First-principles data

When Pb8Se3Te2S3 (P2/m) is calculated with LDA (remark: doubtful: it includes the strain energy of another functional's geometry), the mixing enthalpy with respect to P2/m Pb8Se3Te5 and P2/m Pb8Se3S5 is 33.51 meV/atom.